Formula	Space group	System	Method	d(S–O) at the defect [angstrom]
wurtzite ZnO	P63mc	S on O's site next to a vacancy of Zn, charge 0, Cs symmetry	HSE06 at r²SCAN's lattice	1.726